r2SCAN+rVV10 predicts that a free-standing Hf₀.₅Zr₀.₅O₂ slab (parent phase: polar orthorhombic Pca21, orientation: (001), cation layers: 6) (polar axis c, Hf and Zr in alternate planes, at -1.5% biaxial strain, bare, faces named by its polarization as cut) (remark: not checked against measurements; the film left that phase as it relaxed, and what it became depends on the search) has an excess normal force per unit width per face along the 4.96 Å cell edge (positive in tension) of 1.87 N/m, a half the slab's total excess 2D stress perpendicular to the 4.96 Å lattice vector (tensile positive) of 6.19 N/m and a magnitude of the excess shear force per unit length per face along the 4.96 Å cell edge of 5.37 N/m.